Simulation summary

crystal  space group  system  method  electron effective mass m* [m0]
tetragonal LaVO4  -  +3% (100) biaxial strain  DFT (r2SCAN)  1.27
Ga4NP3  P-4m2  -  rev-vdW-DF2  0.07